When cubic Si₃N₄ ((001) biaxial strain, ε = -0.8%) is calculated with PBEsol, the total energy per atom referenced to zero strain is 2.041 meV atom⁻¹ and the ⟨σ∥⟩ (tension positive) is -4.910 GPa.